DFT results

With r2SCAN, we obtain for interstitial Cu in a-SiN:H with 20 at.% H (net charge +2, mean of per-cell minimum-energy sites) (remark: the glass is a bond-switching model; the guest binds to a flaw of the glass in some cells) a Bader charge of Cu of 0.93 e and a net spin moment of 1 μB.

Calculations on the formation of AlI* and acac* from Al(acac)I* on the Al/Ni-terminated (110) face of NiAl (acac: acetylacetonate) with rev-vdW-DF2 (remark: this method missed its lab check) yield an activation barrier from the adsorbed reactant of 1.07 eV.

Calculations on KTaO3 perovskite ((001) epilayer with -1% biaxial strain, sp. gr. P4mm) with LDA (remark: not checked against measurements) yield a strain energy relative to the stress-free cell of 21.8 meV per formula unit and a mean in-plane stress (positive if tensile) of -5.7 GPa.

Calculations on an interstitial O2 molecule in a-InZnO with In:Zn = 2:1 (site next to a void, relaxing at q = 0 to triplet O2 with no O–metal bonds, Fermi level at the CBM, referenced to gas-phase O2) with HSE06 (relaxed in HSE06) (remark: a learned potential made the glass; not checked against measurements, and a related check on crystals missed; without dispersion; one site in one model) yield a formation energy (charge 0) of 1.54 eV, a formation energy (charge -1) of 0.71 eV and a formation energy (charge -2) of 0.48 eV.

With RPBE//rev-vdW-DF2, we obtain for EtCp adsorbed on Al-terminated RuAl(100) (remark: the same calculation in rev-vdW-DF2 missed its lab check) a formation energy (against CH4(g) and H2(g)) of 7.60 eV.

Calculations on an O atom (in C9H10O2Ru; bonded to C, and to Si of the surface) of reacted RuCpEt(CO)2 (inserted into a surface Si-N bond) on Si3N4 (amorphous, 4.3 NH2 + 4.3 NH per nm²) (0.86 nm⁻² coverage) with HSE06 ΔSCF on r²SCAN+rVV10 geometries (remark: its lab check passed, but had no case like this; one small patch, and a learned potential made the glass; the surface is metastable, as it has a lower form; other products may be lower) yield a core-level O 1s binding energy (from the vacuum level of the adsorbate-free surface, calibrated to one measured line) of 535.98 eV.

Calculations on PF3 adsorbed on Co/Si-terminated CoSi2(110) with optB88-vdW//rev-vdW-DF2 (remark: the same calculation in rev-vdW-DF2 missed its lab check on binding energies) yield a harmonic free energy of adsorption at 10 Pa (200 °C) of -0.19 eV, a harmonic free energy of adsorption at 10 Pa (300 °C) of 0.06 eV and a harmonic free energy of adsorption at 10 Pa (400 °C) of 0.31 eV.

With HSE06 + Boltzmann transport with a constant mean free path, we obtain for Cr3Si-type Mo3Si (structure optimized with r2SCAN) (remark: not checked against measurements) a transverse orbital magnetoresistance Δρ/ρ (averaged over three axes, with field times mean free path at 100 T nm) of 2.0 %, a transverse orbital magnetoresistance Δρ/ρ (averaged over three axes, with field times mean free path at 1000 T nm) of 36 %, a longitudinal orbital magnetoresistance Δρ/ρ (averaged over three axes, with field times mean free path at 100 T nm) of 0.26 % and a longitudinal orbital magnetoresistance Δρ/ρ (averaged over three axes, with field times mean free path at 1000 T nm) of 2.8 %.

Calculations on the Li–W complex (Li_Zn–W_In) in InGaZnO4 in P2/m (ordered cation arrangement, most stable geometry at each charge q) with HSE06 (remark: the supercell may bias an open shell's anisotropy; a charge isn't stable at this strain; not checked against measurements) yield a transition level above the valence band top at a hydrostatic volume change of +1.5% (+1/0) of 3.053 eV and a transition level above the valence band top at +2% biaxial strain in the (001) plane (+1/0) of 2.833 eV.

Calculations on the gas-phase ion-pair formation e⁻ + GeMe3(NC4H8) → GeMe2(NC4H8)⁺ + CH3⁻ + e⁻ (ligand: pyrrolidino) with PBE0-D3(BJ)//ωB97X-D3(BJ) (remark: not checked against measurements) yield a thermochemical threshold energy at 0 K of 8.83 eV.

Calculations on a Zn substitutional on Ti in anatase TiO2 (charge -2, atom: O with 2 Ti at 1.86 Å and 1 Zn at 2.17 Å, 2.2 Å from the defect) with HSE06 ΔSCF on r²SCAN geometries (remark: such values missed their lab check) yield a core-level O 1s binding-energy shift (relative to the perfect crystal) of -0.60 eV.

With r²SCAN with HSE06 band edges, we obtain for a Ta substitutional on C in 4H-SiC (2a site, 4-fold coordinated by Si, average neighbour distance 1.89 Å, at the chemical potentials giving the lowest formation energy, μ_Ta = -0.98 eV and μ_C = -0.39 eV referenced to the elements) (remark: not converged with the cell's size; an unsure finite-size correction; not checked against measurements) a formation energy with Fermi level at valence band top (charge +3) of 5.90 eV.